First-principles data

Calculations on cubic FHoO (F4̄3m) with HSE (remark: 4f levels left out) yield a calculated band gap of 7.67 eV.